Formula, Functional, avg. surface energy [J/m^2], Work function spread [meV], Mean surface stress [N/m]
NbRe (B₂) under conditions of rhenium richness 0, VASP (PBEsol), 2.39, 261, 1.02